At the r²SCAN level, an O atom (bonded to 1 In and 2 Ga; 3.20 Å from the defect) at an O vacancy (charge 0; the missing O was bonded to 3 Ga; nearest metals Ga at 1.5 Å, Ga at 1.6 Å, Ga at 2.6 Å, In at 3.1 Å and Ga at 3.4 Å) in a-InGaO (In:Ga = 1:2) (remark: such values missed their lab check; a learned potential made the glass) shows a ¹⁷O quadrupolar coupling constant C_Q of 4.53 MHz and an EFG asymmetry parameter η of 0.56. According to r2SCAN ΔSCF on r2SCAN+rVV10 geometries, a Cl atom (in Cl3Ti; bonded to Ti; one of 3 alike) of the adsorbed product of the step TiCl4 → TiCl3* + Cl* on pristine InAs(110) (θ = 0.64 nm⁻²) (remark: not checked against measurements; the product may have lower forms) has an E_B(Cl 2p3/2) − E_B(Cl 2p3/2, Cl bonded to Ti in TiCl4 gas) of -1.81 eV, a Cl 2p3/2 CLS in the initial-state approximation, relative to Cl bonded to Ti in isolated TiCl4 molecules of 0.10 eV and a screening contribution to the Cl 2p3/2 binding energy shift with respect to Cl bound to Ti in gaseous TiCl4 of -1.91 eV. At the PBEsol (partly with r2SCAN force constants) + T-matrix and Boltzmann transport level, H on Sb's site in zinc-blende GaSb (F-43m) (neutral, H relaxed off the site, like an interstitial beside a vacancy, 1e20 defects/cm³) (remark: the same calculation in r2SCAN missed its lab check; from a small supercell, whose images affect the defect strongly; the host's gap nearly or wholly closes in this functional; rough, as an atom is too loosely held to be harmonic) shows an average mass-only phonon-defect scattering rate at 0.5 THz of 0.062 ns⁻¹, an average mass-only phonon-defect scattering rate at 1 THz of 1.1 ns⁻¹, an average mass-only phonon-defect scattering rate at 1.5 THz of 9.4 ns⁻¹, an average mass-only phonon-defect scattering rate at 2 THz of 37 ns⁻¹ and an average mass-only phonon-defect scattering rate at 3 THz of 21 ns⁻¹. According to DD-PBE0 on HSE06 geometries, a complex of a F dopant on an O site and an In dopant on a Hf site in monoclinic HfO2 (P2_1/c) (charge +1, spin 1/2, on the O site with 3 Hf at a mean 2.08 Å, about C1 symmetry, nucleus: Hf with 7 O at 2.04 to 2.20 Å, 2.14 Å from the atom with the most spin) has a ∫(ρ↑ − ρ↓) dV over the atom's Voronoi cell of -0.015 electrons. According to DD-PBE0 on HSE06 geometries, Mg on Zr's site next to Ti on Zr's site in monoclinic ZrO2 (P21/c) (charge -1, spin 1/2, about C1 symmetry, nucleus: O with 3 Zr at 2.06 to 2.22 Å, 2.62 Å from the atom with the most spin) (remark: this charge is never the stable one; the sign means little, as η is near 1) has a ¹⁷O quadrupole coupling constant of -1.53 MHz. At the r2SCAN+rVV10 level, a free-standing (111) slab of monoclinic (P21/c) Hf0.5Zr0.5O2 with 5 cation layers (alternating Hf and Zr planes, 3 NH3 adsorbed per 49 Å² cell on each surface) (remark: not checked against measurements; sensitive to the arrangement of H) shows an absolute difference in E_vac between the top and bottom surfaces of 0.00 eV and a ΔIP vs. bare film (bulk VBM reference, mean of both surfaces) of -2.78 eV. According to HSE06 ΔSCF, a Si atom (bonded to 4 Si at 2.41 to 2.54 Å; 0.8 Å from the defect's centre; 4.0 Å into the Si from the interface) at a Si vacancy (charge -1; spin moment 1 μB; 4.6 Å into the Si from the interface) in a stack of HfO2/Si(001) (remark: atoms' shifts narrowly missed their lab check; one small model of the interface; the mean of any spin-split line; atoms move off their sites; the frozen core made Si's shifts 12% too large in test molecules) has a XPS binding-energy shift of Si 2p from the same atom's defect-free value of 0.46 eV. According to r2SCAN with a full core hole, an O atom (neighbours In at 2.05 Å (which has 5 O), In at 2.11 Å (6 O), In at 2.12 Å (5 O)) in a-InGaO (In:Ga = 3:1) (non-defective cell, melt-quench realization 8, spectrum broadened by 1 eV, photon energies calibrated using the experimental ZnO peak) (remark: such values missed their lab check; a learned potential made the glass) has an O K-edge NEXAFS peak position (5th of 5) of 546.2 eV.